Simulation summary

The (001) face of SrAg₂Ge₂ [I4/mmm] (outermost layer half a plane of Ag, subsurface Ge) was studied in r2SCAN, where its tensile surface stress averaged over directions equals 0.2 N/m.
Within r2SCAN, the (100) face of LaB₆ [Pm3̄m] (outermost layer half a plane of La, subsurface B) is found to have a tensile surface stress averaged over directions of 1.0 N/m.
The (-131) surface of Nd2Mn3Sb4S12 [P-1] (ending in S over NdSb) was studied in r2SCAN (remark: 4f levels left out), where its tensile surface stress averaged over directions equals 0.4 N/m.
Within r2SCAN, the (110) face of Zr₃Zn [Pm3̄n] (outermost layer half a plane of Zn, subsurface Zr) is found to have a tensile surface stress averaged over directions of 1.4 N/m.